Calculated properties

Compound & Case & Theory & Result \\
\hline
pre-reaction complex of the gas-phase protonolysis MoO$_{2}$Cl$_{2}$ + CH$_{3}$C(O)OH → MoO$_{2}$(CH$_{3}$C(O)O)Cl + HCl & singlet & ωB97X-D3(BJ) & Mo-Cl distance (bond that the reaction breaks) 2.33 Å; Mo-Cl Mayer bond order (bond that the reaction breaks) 0.83; H-O distance (bond that the reaction breaks) 0.98 Å; H-O Mayer bond order (bond that the reaction breaks) 0.90; Mo-O distance (bond that the reaction forms) 2.38 Å; Mo-O Mayer bond order (bond that the reaction forms) 0.20 \\
reaction intermediate of MoHCl$_{4}$ + BH$_{3}$ → MoH$_{2}$Cl$_{3}$ + BH$_{2}$Cl (ligand exchange, gas phase) & doublet, with both the old and the new bonds, off the path & ωB97X-V & Mo-Cl distance (bond that the reaction breaks) 2.33 Å; Mo-Cl Mayer bond order (bond that the reaction breaks) 0.75; B-H distance (bond that the reaction breaks) 1.33 Å; B-H Mayer bond order (bond that the reaction breaks) 0.48; Mo-H distance (bond that the reaction forms) 1.84 Å; Mo-H Mayer bond order (bond that the reaction forms) 0.40 \\